Simulation summary

We ran r2SCAN on the (101) surface of MnBe15Sn16P32 (P-4) and found that its surface energy is 1.01 J/m².